Computed values

Formula & Case & Functional & Remark & ¹⁷O quadrupole coupling constant (C_Q) [MHz] \\
\hline
amorphous InGaZnO4 of low density (5.24 g/cm³) & O atom (bonded to 1 In, 1 Ga and 1 Zn; 2.78 Å from the defect) at an O vacancy holding two H (charge +2; as one H on metal and a hydroxyl; the missing O was bonded to 2 Ga and 2 Zn; nearest metals Ga at 1.8 Å, Ga at 1.9 Å, Zn at 2.6 Å, Zn at 3.4 Å and Zn at 3.6 Å) & HSE06 on r2SCAN geometries & such values missed their lab check; a learned potential made the glass; includes a lasting rearrangement of the glass & -5.61 \\